Simulation summary

Crystal	Symmetry	Functional	Theoretical lowest direct bandgap [eV]
LaSi2P6	Cmc2_1	HSE06 hybrid DFT	1.44